Simulation summary

* TlIrLi₂ (F4̄3m): r²SCAN frequency of the highest optical mode at q = 0 neglecting LO–TO splitting 361 1/cm, wavenumber of the softest optical phonon 124 1/cm, r.m.s. frequency √⟨ω²⟩ of the vibrational modes 233 1/cm
* M-type LuTaO4 (C2/c): r²SCAN frequency of the highest optical mode at q = 0 neglecting LO–TO splitting 824 1/cm, wavenumber of the most intense Raman band in the 120–400 cm⁻¹ region 345 1/cm, Raman efficiency of the most intense line between 120 and 400 cm⁻¹ 145.0 10⁻⁹ per cm and steradian, combined scattering efficiency of all Raman peaks from 120 to 400 cm⁻¹ (longitudinal optical phonons omitted) 397.4 10⁻⁹ per cm and steradian, integrated intensity of the strongest Raman peak between 120 and 400 cm⁻¹ relative to the total above 50 cm⁻¹ (LO modes excluded) 16 %
* SeO2 (P212121): r2SCAN+rVV10 frequency of the highest optical mode at q = 0 neglecting LO–TO splitting 957 1/cm, wavenumber of the most intense Raman band in the 700–1400 cm⁻¹ region 899 1/cm, Raman efficiency of the most intense line between 700 and 1400 cm⁻¹ 919.4 10⁻⁹ per cm and steradian, combined scattering efficiency of all Raman peaks from 700 to 1400 cm⁻¹ (longitudinal optical phonons omitted) 982.2 10⁻⁹ per cm and steradian, Raman area ratio A_peak/A_total (strongest peak within 700–1400 cm⁻¹ over full spectrum) 28 %
* Ga₂MgBr₈ (P3̄m1): r2SCAN+rVV10 frequency of the highest optical mode at q = 0 neglecting LO–TO splitting 326 1/cm, frequency ω of the phonon with the highest Raman intensity 206 1/cm, Raman scattering efficiency of the strongest peak above 50 cm⁻¹ 428.9 10⁻⁹ per cm and steradian, total Raman scattering efficiency above 50 cm⁻¹ (excluding LO modes) 887.7 10⁻⁹ per cm and steradian, contribution of the strongest Raman mode to the total peak area above 50 cm⁻¹ (without longitudinal optical modes) 48 %